Computed values

Compound  Space group  Method  Compression modulus [GPa]
CaMn2SnO6  R3  r²SCAN+U  148
Na₉Sn₄  P6₃/mmc  r2SCAN  20
BaZr(AsO₄)₂  P3̄  r2SCAN  34
CaMgAg₂Ga₂  P3̄m1  r2SCAN  60